compound & space group & functional & high-frequency dielectric constant & refraction index & Δn & sub-bandgap reflectance & clamped-ion polarisability [Å³ per formula unit] \\
\hline
La$_{4}$N$_{2}$Se$_{3}$ & C2/c & HSE06 & 6.44 & 2.54 & 0.065 & 0.189 & 34.9 \\